CuAsSe in Pnma by r2SCAN => incompressibility 68 GPa
In2Te5 in C2/m by r2SCAN+rVV10 => incompressibility 20 GPa